First-principles data

compound, space group, system, method, remark, result
monoclinic ordered CaCu2Te1.5Se0.5, Cm, under 1.5 GPa, SevenNet-l3i5 (machine-learned potential), without LO-TO splitting, maximum zone-center phonon frequency (no LO-TO splitting) 202 cm^-1
GeGaSbSe, P3m1, -, r2SCAN+D3(BJ), -, computed direct band gap 0.562 eV